Calculated properties

We ran r2SCAN-L on hafnium tungsten carbide (Hf3WC4) (C2/m, No. 12) (remark: doubtful: it includes the strain energy of another functional's geometry) and found that its formation energy is -0.84 eV/atom.
When the (11-20) face of intermetallic BaNiSn2 (R-3m, No. 166) (8.7 Å film) is calculated with r2SCAN, the mean distance to the nearest neighbour is 2.822 Å, the distance between the film's outermost nuclei is 7.033 Å and the shortest distance between two atoms is 2.560 Å.
We ran PBEsol on the (110) face of half-Heusler YbPtSb (9.2 Å film) and found that its density of states within about 0.2 eV of the Fermi level is 5.151 states/eV per atom.
We ran r2SCAN on Ti-site Mn in ReO3-type TiF3 (1 in 8) and found that its lattice constant a is 3.926 Å, its mean distance from the doped site to its 6 nearest neighbours is 2.059 Å and its change in volume per atom is 1.196 %.
When Hf2TiC2 (C2/m) is calculated with r2SCAN, the formation energy is -0.92 eV/atom.
We ran r2SCAN on N substituting for C (site 2 of 2) in Ti4GaC3 (P63/mmc) (5.56% N) and found that its lattice constant a is 3.077 Å, its lattice constant c is 23.13 Å, its mean distance from the doped site to its 6 nearest neighbours is 2.140 Å and its change in volume per atom is -0.407 %.
We ran r2SCAN on Ti-site Hf in lanthanum titanium antimonide (La3TiSb5) (P63/mcm, No. 193) (1 in 4) (remark: doubtful) and found that its density of states within about 0.4 eV of the Fermi level is 0.303 states/eV per atom.
We ran r2SCAN on Cu-site Li in Ti2FePt2CuAl2 (P-4m2, No. 115) (1 in 4) and found that its lattice constant a is 4.303 Å, its lattice constant c is 6.116 Å, its mean distance from the doped site to its 8 nearest neighbours is 2.673 Å and its change in volume per atom is 0.094 %.
When the (110) face of intermetallic Ti3Ru2Pt (P4/mmm, No. 123) (6.6 Å film) is calculated with vdW-DF2, the work function is 4.65 eV.
We ran revTPSS on a neutral Si-site vacancy (next to 1 C) in ordered Si3.5Ge1.5C2 (R3, No. 146) (42-atom cell, from the pure elements) (remark: doubtful: it includes the strain energy of another functional's geometry) and found that its formation energy is 1.90 eV.
We ran HSE06+D3(BJ) on Te-site As (site 5 of 5) in Hf3STe5 (P3m1, No. 156) (1 in 20) (remark: doubtful: it includes the strain energy of another functional's geometry) and found that its substitution energy is 1.22 eV.
When the (11-20) surface of CoNi3Cu2 (P3m1) (7.4 Å film) is calculated with HISS, the work function is 4.26 eV.
When a (111) thin film of lanthanum indium nitride (La6In2N) (about 12 Å thick (on the ordered crystal's own axes), with Tl for the outermost In) is calculated with r2SCAN, the work function is 2.96 eV.
When Hg3Zn5S5Se3 (P3m1, No. 156) is calculated with r2SCAN+D4, the computed gap between filled and empty levels is 0.189 eV.
When Ga-site Pb (5-fold site) in intermetallic PuGa6 (P4/nbm, No. 125) (1 in 24) is calculated with PBEsol (remark: not the ground state), the lattice constant a is 5.924 Å, the lattice constant c is 7.610 Å, the mean distance from the doped site to its 5 nearest neighbours is 2.778 Å and the change in volume per atom is 3.024 %.
We ran r2SCAN on the (010) face of intermetallic AuAl (Pnma, No. 62) (5.3 Å film) and found that its density of states within about 0.2 eV of the Fermi level is 0.280 states/eV per atom.
When the (11-20) face of barium tin oxide (BaSnO3) (R-3, No. 148) (11.4 Å film) is calculated with r2SCAN, the surface energy is 0.73 J/m2.
We ran PBEsol on Ir-site Ru (site 2 of 2) in intermetallic TiCrIr6 (P4/mmm, No. 123) (1 in 24) and found that its density of states within about 0.4 eV of the Fermi level is 0.755 states/eV per atom and its spin polarisation near the Fermi level is 9.04 %.
We ran PET-OMAD-S (machine-learned potential) on neutral antisite Ga on the Sb sublattice (next to 1 Ga and 3 In) in In3Ga3As4Sb2 (Pm, No. 6) (24-atom cell, from the pure elements) and found that its formation energy is 0.99 eV.
When a neutral H interstitial in Mg3MoO6 (R-3) (40-atom cell) is calculated with mBEEF, the net spin moment of the cell is 0.999 μB and the largest spin moment on one atom is 0.789 μB.
When the (010) face of intermetallic La2Ni2Ga (C2/c, No. 15) (5.5 Å film) is calculated with vdW-DF-C09 (remark: doubtful: it includes the strain energy of another functional's geometry), the surface energy is 1.45 J/m2.
We ran r2SCAN on the (11-20) surface of Sc2InSe (P63/mmc) (3.6 Å film) and found that its density of states within about 0.2 eV of the Fermi level is 0.969 states/eV per atom.
When the (111) face of potassium vanadium bromide (K2VBr6) (Fm-3m, No. 225) (17.6 Å film) is calculated with r2SCAN+D3(BJ)-ATM, the largest spin moment on one atom is 1.176 μB.
We ran r2SCAN+rVV10 on neutral antisite Te on the Se sublattice (site 3 of 3) in ZnInGaSe3Te (P1, No. 1) (35-atom cell, from the pure elements) and found that its formation energy is 0.58 eV.